First-principles data

hydroxylated monoclinic ZrO2(-111), with 4.5 bridging OH per nm², reaction O-Zr(OtBu)3* + H2O → O-Zr(OH)(OtBu)2* + tBuOH (co-reactant's ligand exchange; following O-H* + Zr(OtBu)4 → O-Zr(OtBu)3* + tBuOH; the grafted Zr is bonded to two O of the surface), 1.33 nm² cell by r²SCAN+rVV10 => ZPVE correction to ΔE‡ referenced to the adsorbed reactants -0.10 eV, ZPE contribution to the barrier height measured from the separated reactants 0.03 eV, ΔZPE of adsorption prior to reaction 0.13 eV, ΔE_ZPE of reaction, separated products minus separated reactants 0.11 eV
H-covered InN(0001), reaction N2H4(g) + H* → N2H3* + H2(g) (exchange with a surface group; the molecule's H atom bonds to the surface group's H atom, and the rest of the molecule stays on the surface) at a surface In atom, H on three top atoms in four, 1.30 nm² cell by r²SCAN+rVV10 (remark: other bonds change too) => zero-point vibrational contribution to the activation energy out of the adsorbed precursor state -0.13 eV, zero-point vibrational energy (ZPVE) correction to the TS energy, relative to the separated reactants -0.02 eV, zero-point vibrational energy (ZPVE) correction to the adsorption energy of the reactant before it reacts 0.11 eV, ZPE contribution to the overall reaction energy, with reactants and products both at infinite separation -0.13 eV